Computed values

[r²SCAN] BaFe2TiO6 [R3], constrained to the BaFe2HfO6 lattice: calculated energy gap = 1.6 eV
[PBEsol] HfVO4 [P21], FM state: calculated energy gap = 0.0 eV
[GFN1-xTB (tight binding)] 4H-SiC, (11-20)-plane biaxial strain: -1%: calculated energy gap = 2.4 eV [experiment: unstrained SiC (4H, P63mc): band gap 3.2 eV (300 K)]
[HSE06] GeSiO4 [C2], (010)-plane biaxial strain: +1%: calculated energy gap = 5.7 eV
[SCAN] BaSrHf2O6 [P4/mmm]: calculated energy gap = 4.2 eV
[HSE06+D3(BJ)] InAlTe3 [P63/mmc]: calculated energy gap = 0.0 eV
[HSEsol] LiSbSe2 [Pmmn]: calculated energy gap = 0.4 eV
[PW91] Co3Pd [Pmmm]: calculated energy gap = 0.0 eV